Simulation summary

Calculations on a slab model of the tetragonal Hf0.5Zr0.5O2 (101) surface (P42/nmc, free-standing, 6 cation layers) (indexed on a 3.6 × 3.6 × 5.2 Å cell, Hf and Zr in alternate planes, with 2 H2O taken up on each face, doped with 2 N for O and 1 O vacancy per 45 Å² cell, dopants in the second cation layer at the face with the higher vacuum level before doping) with PBEsol on r2SCAN+rVV10 geometries (remark: not checked against measurements; includes a lasting rearrangement of the host) yield a nitrogen doping energy ΔE for film + NH3 → doped film + H2O of 2.361 eV per N. With r2SCAN+rVV10, we obtain for a free-standing (111) film of 6 cation layers cut from monoclinic (P21/c) ZrO2 (bare, doped with 2 N for O and 1 O vacancy per 49 Å² cell, dopants in the second cation layer) (remark: not checked against measurements; includes a lasting rearrangement of the host; includes a move of the O vacancy to the surface) a nitrogen doping energy ΔE for film + NH3 → doped film + H2O of 2.866 eV per N and an E_vac offset change vs. undoped film (dopant-side face − far face) of -0.68 eV. Calculations on a Pca2_1 HfO2 (001) slab in vacuum (6 cation layers) (polar axis c, 1×2 cell, with 2 × (OH⁻ added on the positive face and H⁺ added on the negative face), doped with 2 N for O and 1 O vacancy per 52 Å² cell, dopants in the middle layers) with r2SCAN on r2SCAN+rVV10 geometries (remark: not checked against measurements; the doped film is only metastable; includes a rearrangement of a face) yield a nitrogen doping energy ΔE for film + NH3 → doped film + H2O of 3.031 eV per N.